Calculated properties

Within r²SCAN molecular dynamics, the recoil ejection of Ti from the surface of initially bare TiN(100), then modified (N replaced by 2 O: 5.6 per nm²) (kick along the outward normal to the Ti atom, which has 1 Ti-N and 4 Ti-O bonds to the surface and is outermost, 0.71 nm² cell at 0 K, one trajectory after a recoil of 14.67 eV) is found to have a greatest force pulling the Ti back of 6.84 eV/Å, a rise of the Ti at the greatest force of 1.07 Å, an angle of its flight from the normal (as the Ti comes clear) of 5 degrees, a kinetic energy of its lateral motion (as the Ti comes clear) of 0.01 eV, a kinetic energy of the slab (as the Ti comes clear) of 1.23 eV and a largest displacement in the slab (as the Ti comes clear) of 1.08 Å.